Crystal  System  Method  Bader charge of the reacting Cu atom at the transition state [e]  Bader charge of the reacting Hf atom at the transition state [e]  Bader charge of the reacting Cl atom at the transition state [e]
bare Cu(111)  reaction HfCl4 → HfCl3* + Cl* at a full inhibitor layer of 1,3-diisopropylimidazol-2-ylidene (bound by IiPr → IiPr*; 1.3 per nm²), less one molecule per cell,, 1.48 nm² cell  r2SCAN+rVV10  0.02  2.19  -0.60